DFT results

[ωB97X-D3(BJ)] product complex of the gas-phase ligand exchange Cu(dmap)2 + SiH2Cl2 → Cu(dmap)Cl + SiH2ClOCH(CH2N(CH3)2)(CH3), doublet; dmap: 1-dimethylamino-2-propoxide: distance between the Cu and N atoms whose bond is broken in the reaction = 2.13 Å, Mayer bond order for the copper–nitrogen bond that undergoes cleavage in the reaction = 0.46, distance between the Si and Cl atoms whose bond is broken in the reaction = 3.19 Å, Mayer bond order for the silicon–chlorine bond that undergoes cleavage in the reaction = 0.12, copper–chlorine distance for the bond that the reaction forms = 2.25 Å, Mayer bond order (MBO) of the Cu–Cl bond created during the reaction = 0.77